DFT results

We ran GGA-PBEsol on RhPd intermetallic in P4/mmm, No. 123 (-3.6% [110] uniaxial strain) and found that its density of states within about 0.2 eV of the Fermi level is 1.833 states/eV per atom, its mean Fermi velocity is 3.437 10⁵ m/s, its energy relative to the unstrained cell is 12.02 meV/atom and its uniaxial stress, positive in tension is -6.943 GPa.
When AlB2P2As in P3m1, No. 156 (+3% equibiaxial strain in (10-10), other strain components zero) is calculated with GGA-PBEsol, the density of states within about 0.2 eV of the Fermi level is 0.242 states/eV per atom, the energy relative to the unstrained cell is 24.95 meV/atom and the mean in-plane stress, positive in tension is 8.510 GPa.
We ran GGA-PBEsol on InPS2 in P-6m2, No. 187 and found that its density of states within about 0.2 eV of the Fermi level is 0.309 states/eV per atom and its mean Fermi velocity is 6.807 10⁵ m/s.
We ran GGA-PBEsol on rock-salt LaP in Fm-3m (remark: doubtful) and found that its density of states within about 0.2 eV of the Fermi level is 0.113 states/eV per atom.
We ran GGA-PBE on PdNiGe2 (palladium nickel germanide) in Pmn2_1, No. 31 (+2.4% isotropic strain within the (001) plane) and found that its density of states within about 0.2 eV of the Fermi level is 0.301 states/eV per atom, its energy relative to the unstrained cell is 8.803 meV/atom and its mean in-plane stress, positive in tension is 3.666 GPa.
We ran AM05 on MoTiCN in P3m1, No. 156 (-0.5% [1-100] uniaxial strain) and found that its density of states within about 0.2 eV of the Fermi level is 0.359 states/eV per atom, its energy relative to the unstrained cell is 0.379 meV/atom and its uniaxial stress, positive in tension is -2.470 GPa.
When RuSi2 (ruthenium silicide) in Fm-3m, No. 225 is calculated with optB88-vdW, the density of states within about 0.2 eV of the Fermi level is 0.790 states/eV per atom and the mean Fermi velocity is 5.110 10⁵ m/s.
When NaCl-type HfB is calculated with DFT-LDA, the density of states within about 0.2 eV of the Fermi level is 0.554 states/eV per atom and the mean Fermi velocity is 6.758 10⁵ m/s.
When AuBiO2 (gold bismuth oxide) in P4mm, No. 99 is calculated with GGA-PBE (remark: doubtful: the average over energy may be far from the value at the Fermi level itself, and can even change the other way), the density of states within about 0.2 eV of the Fermi level is 0.178 states/eV per atom.
We ran GGA-PBE on ordered Hf0.5Zr0.5N in P4/nmm, No. 129 (-1% isotropic strain within the (001) plane) and found that its density of states within about 0.2 eV of the Fermi level is 0.307 states/eV per atom, its energy relative to the unstrained cell is 4.757 meV/atom and its mean in-plane stress, positive in tension is -6.573 GPa.
When Si5C3Ge2 in I-4m2, No. 119 (under 3 GPa pressure) is calculated with DFT-LDA, the density of states within about 0.2 eV of the Fermi level is 0.159 states/eV per atom.
When RuNi intermetallic in P4/nmm, No. 129 is calculated with GGA-PBE, the density of states within about 0.2 eV of the Fermi level is 1.374 states/eV per atom, the mean Fermi velocity is 3.341 10⁵ m/s, the Drude plasma energy (mean over directions) is 6.771 eV, the Drude plasma energy (in the basal plane) is 7.184 eV, the Drude plasma energy (along c) is 5.860 eV and the resistivity times mean free path, ρλ (mean over directions) is 4.605 10⁻¹⁶ Ω m².